Calculated properties

Compound & Symmetry & System & Method & Remark & Result \\
\hline
W2Si & Fddd & (133) surface & r²SCAN & - & work function 4.40 eV \\
Ag$_{2}$HgSiTe$_{4}$ & I-42m & F$_{\mathrm{i}}$ center & the study of a defect (r²SCAN, against HSE06's band edges) & - & defect's formation energy in mid-gap, under the growth that favours it 1.33 eV; interstitial's formation energy in mid-gap, from its element -2.81 eV \\
Li$_{2}$Ni$_{3}$AlO$_{6}$ & C2 & - & r²SCAN+U & - & calculated band gap 0.81 eV \\
BeCdSn$_{2}$P$_{4}$ & I-4 & - & r²SCAN+rVV10 & - & formation energy -0.21 eV/atom \\
Mg$_{2}$GeSiN$_{4}$ & Pmn2$_{1}$ & Al$_{\mathrm{i}}$ center & a hydrogen-like model (on r²SCAN's band mass) & a hydrogen-like estimate & defect's donor level, below the conduction-band bottom 0.06 eV \\
stannite copper cadmium germanium selenide & - & (001)-oriented surface, slab: large & the study of adsorption in HSE06 (starting from r²SCAN's structures) & - & adsorption energy of H by HSE06 1.203 eV \\
Ca3Cu2Pb2As4 & P-3m1 & (0001) surface & RPBE & on (0001), nearest to Pb, at a higher saddle than the lowest, with the bond at 1.40 Å & transition-state energy for splitting O2 in RPBE 0.65 eV \\
defect chalcopyrite CdAl$_{2}$Te$_{4}$ & - & - & r²SCAN & - & bulk modulus 30 GPa \\
La2Ni & Pnma & - & r²SCAN & - & formation energy -0.21 eV/atom \\
Y$_{2}$O$_{2}$(O$_{2}$) & C2/m & - & r²SCAN & - & shear modulus 49 GPa; Young's modulus 132 GPa \\
Bi3TeS6 & P21/m & (10-1) surface & r²SCAN+rVV10 & - & surface energy 0.35 J/m2 \\
MgCr$_{2}$Se$_{4}$ & Fd-3m & - & HSE & - & calculated band gap 1.59 eV \\
Cu$_{7}$MgIn$_{8}$Te$_{16}$ & I-4 & - & HSEsol & - & volume 30.2 Å³/atom \\
Au$_{3}$Tl$_{3}$P$_{2}$ & R-3m & - & r²SCAN+rVV10 & - & bulk modulus 39 GPa \\
Sr$_{4}$GeAs$_{4}$ & P-43n & (211)-oriented surface & r²SCAN+rVV10 & may be polar & surface energy 1.02 J/m2 \\
Al$_{2}$GeTe & I-42d & - & HSE & - & formation energy -0.28 eV/atom \\
dithulium trisulfide (Tm$_{2}$S$_{3}$) & P2$_{1}$/m & (30-1)-oriented surface & r²SCAN & 4f levels left out & ionization energy 6.25 eV \\
alacranite (As$_{8}$S$_{9}$) & - & - & evGW0 from r²SCAN & - & least direct gap by evGW0 2.99 eV \\
MoRh$_{6}$Sn & P4/mmm & - & r²SCAN & - & density 11.87 g/cm³; energy above competing phases -28 meV/atom; cohesive energy 5.50 eV/atom; states at Fermi level 0.54 per eV per atom \\
ordered Mg$_{1.5}$Hg$_{0.5}$Ag & P-3m1 & - & r²SCAN+rVV10 & - & shear modulus 29 GPa; Young's modulus 77 GPa \\
Cu$_{2}$InAlSeS$_{3}$ & P1 & - & HSE & - & volume 20.8 Å³/atom \\
Hf$_{2}$C & P-3m1 & - & r²SCAN & - & shear modulus 65 GPa; Young's modulus 171 GPa \\
Ba$_{9}$Ca$_{17}$MnO$_{27}$ & P3m1 & - & r²SCAN0 & the magnetic order is undecided & largest atomic moment 4.42 μB; magnetisation 0.07 T \\
Ba$_{2}$RhZn & P6$_{3}$/mmc & - & r²SCAN+rVV10 & - & surface energy of the lowest termination of the easiest face 0.27 J/m²; work function of the lowest termination of the easiest face 2.65 eV \\